Computed values

gas-phase abstraction Si(CH3)3(N(CH3)2) + Cl → Si(CH3)3(N(CH2)(CH3)) + HCl | ωB97X-D3(BJ) | length of the first reactant's carbon–hydrogen bond undergoing reaction 1.10 Å | C–H Mayer bond order in the first reactant (reacting bond) 0.96 | first-reactant Hirshfeld net charge on the reacting C -0.07 e
product complex of the gas-phase abstraction Rh(Me-amd)(CO)2 + O → Rh(CH3NC(CH3)NCH2)(CO)2 + OH, triplet; Me-amd: N,N'-dimethylacetamidinate | ωB97X-D3(BJ) | carbon–hydrogen distance for the bond that the reaction cleaves 3.89 Å | Mayer bond order of the C–H bond broken in the reaction 0.00 | r(O–H) for the bond made in the reaction 0.96 Å | O-H MBO (bond formed on reaction) 0.97
reactant complex of the gas-phase abstraction Co(tmeda)Cl2 + Cl → Co(CH3N(CH3)CH2CHN(CH3)CH3)Cl2 + HCl, triplet; tmeda: tetramethylethylenediamine | ωB97X-D3(BJ) | carbon–hydrogen distance for the bond that the reaction cleaves 1.10 Å | Mayer bond order of the C–H bond broken in the reaction 0.90 | r(Cl–H) for the bond made in the reaction 2.62 Å | Cl-H MBO (bond formed on reaction) 0.03
formation of W(CH₂)(CH₃)₅ and H₂ from W(CH₃)₆ and a free H atom via gas-phase abstraction | ωB97X-D3(BJ) | length of the first reactant's carbon–hydrogen bond undergoing reaction 1.10 Å | C–H Mayer bond order in the first reactant (reacting bond) 0.94 | net charge on the W atom in reactant 1 by Hirshfeld partitioning 0.64 e | first-reactant Hirshfeld net charge on the reacting C -0.24 e
reactant adduct of the vapor-phase abstraction step Zn(CH₃)₂ + O → Zn(CH₂)(CH₃) + OH, in the S = 1 spin state | ωB97X-D3(BJ) (remark: a structure keeps a stray imaginary mode) | carbon–hydrogen distance for the bond that the reaction cleaves 1.09 Å | Mayer bond order of the C–H bond broken in the reaction 0.97 | r(O–H) for the bond made in the reaction 2.85 Å | O-H MBO (bond formed on reaction) 0.00
the gas-phase abstraction Rh(EtCp)(chd) + OH → Rh(cyclo[C(CHCH3)CHCHCHCH])(chd) + H2O, chd: 1,3-cyclohexadiene | ωB97X-D3(BJ) | length of the first reactant's carbon–hydrogen bond undergoing reaction 1.10 Å | C–H Mayer bond order in the first reactant (reacting bond) 0.94 | net charge on the Rh atom in reactant 1 by Hirshfeld partitioning 0.33 e | first-reactant Hirshfeld net charge on the reacting C -0.07 e
reactant complex of the gas-phase abstraction Co(acac)2 + NH2 → Co(CH3C(O)CHC(CH2)O)(acac) + NH3, quintet; acac: acetylacetonate | ωB97X-D3(BJ) | carbon–hydrogen distance for the bond that the reaction cleaves 1.10 Å | Mayer bond order of the C–H bond broken in the reaction 0.95 | r(N–H) for the bond made in the reaction 4.44 Å | N-H MBO (bond formed on reaction) 0.00
homogeneous gas-phase step Cu(Me-amd) + O ⟶ Cu(CH₃NC(CH₂)NCH₃) + OH, with Me-amd = N,N'-dimethylacetamidinate, Me-amd: N,N'-dimethylacetamidinate | ωB97X-D3(BJ) | length of the first reactant's carbon–hydrogen bond undergoing reaction 1.10 Å | C–H Mayer bond order in the first reactant (reacting bond) 0.94 | net charge on the Cu atom in reactant 1 by Hirshfeld partitioning 0.38 e | first-reactant Hirshfeld net charge on the reacting C -0.11 e